DFT results

Formula  Theory  Result
Au (100)/MgSiAs$_2$ (100) interface, fit 4  r²SCAN+rVV10  shortest distance across 2.37 Å; interface dipole 0.512 eV
TiAl$_3$ (101)/ZnSb$_2$O$_6$ (100) interface  r²SCAN+rVV10  shortest distance across 1.75 Å; interface dipole -1.50 eV
I4/mmm In(101) on R-3m Al4C3(0001), fit 2  r²SCAN+rVV10  shortest distance across 2.71 Å; interface dipole 1.02 eV
Al (100)/CaSc$_2$O$_4$ (100) interface  r²SCAN+rVV10  shortest distance across 1.81 Å; interface dipole 2.17 eV
Mn$_2$Au (001)/BaSe$_3$ (001) interface  r²SCAN+rVV10  shortest distance across 2.44 Å; interface dipole -1.31 eV
Ag (100)/SrBiO$_3$ (010) interface  r²SCAN+rVV10  shortest distance across 2.17 Å; interface dipole -0.343 eV
IrO$_2$ (101)/BaPdS$_2$ (010) interface  r²SCAN+rVV10  shortest distance across 2.46 Å; interface dipole 2.11 eV
GaSb (110)/cubic C (110) interface  r²SCAN+rVV10  shortest distance across 1.98 Å
Pt$_2$B (0001)/Si$_2$CN$_4$ (100) interface  r²SCAN+rVV10  shortest distance across 2.08 Å; interface dipole -0.274 eV
AcH$_2$ (110)/Ba$_2$BiSbO$_6$ (11$\bar{2}$0) interface  r²SCAN+rVV10  shortest distance across 2.42 Å; interface dipole -1.08 eV
Bi (01$\bar{1}$5)/BaHCl (001) interface  r²SCAN+rVV10  shortest distance across 3.54 Å; interface dipole -0.0511 eV
RbErO$_2$ (10$\bar{1}$4)/Si (111) interface  r²SCAN+rVV10  shortest distance across 1.73 Å
Al (111)/Sr$_3$V$_2$O$_8$ (0001) interface  r²SCAN+rVV10  shortest distance across 1.88 Å; interface dipole 3.30 eV
Au (100)/SrMg$_2$Sb$_2$ (10$\bar{1}$1) interface, fit 4  r²SCAN+rVV10  shortest distance across 2.63 Å; interface dipole 1.82 eV
Ni (100)/Ca$_2$Si (001) interface  r²SCAN+rVV10  shortest distance across 2.30 Å; interface dipole 2.46 eV
Fm-3m Cu(100) on P-43m Cu3TaS4(100), fit 2  r²SCAN+rVV10  shortest distance across 2.31 Å; interface dipole -0.0246 eV
RuAl (100)/MgMoN$_2$ (0001) interface, fit 3  r²SCAN+rVV10  shortest distance across 2.62 Å; interface dipole 0.864 eV
P63/mmc Zr(0001) on Fm-3m Li3Sb(111)  r²SCAN+rVV10  shortest distance across 2.88 Å; interface dipole 1.82 eV
InBi (001)/AlGaN$_2$ (010) [wurtzite (10-10)] interface  r²SCAN+rVV10  shortest distance across 2.50 Å; interface dipole -0.365 eV
Al (110)/MgGeP$_2$ (100) interface, fit 3  r²SCAN+rVV10  shortest distance across 2.26 Å; interface dipole -1.18 eV
Re (0001)/KNdTe$_2$ (0001) interface  r²SCAN+rVV10  shortest distance across 3.38 Å; interface dipole 2.86 eV
Pt (111)/Ba$_5$Ta$_4$O$_{15}$ (0001) interface, fit 2  r²SCAN+rVV10  shortest distance across 3.03 Å; interface dipole 1.68 eV
Ti$_5$Al$_2$C$_3$ (0001)/SrS (100) interface  r²SCAN+rVV10  shortest distance across 2.53 Å; interface dipole 3.11 eV
Bi (01$\bar{1}$2)/Li$_2$CN$_2$ (101) interface  r²SCAN+rVV10  shortest distance across 3.17 Å; interface dipole 0.562 eV